Simulation summary

reaction Ru(cymene)(chd)* + O* → Ru(chd)* + cyclo[C(CH(CH3)2)CH(O)CHC(CH3)CHCH]* on Ru(0001) precovered with 5.0 O per nm², 1.59 nm² cell, chd: 1,3-cyclohexadiene, cymene: p-cymene
functional: harmonic transition-state theory on optB88-vdW//rev-vdW-DF2
remark: the same calculation in rev-vdW-DF2 missed its lab check on clean surfaces' barriers; only an estimate, as no saddle converged; may be too fast, as any rise to the separated fragments isn't counted
200 °C forward rate constant per site at unit coverages, log10(k/s⁻¹): -6.3
300 °C forward rate constant per site at unit coverages, log10(k/s⁻¹): -3.0
400 °C forward rate constant per site at unit coverages, log10(k/s⁻¹): -0.7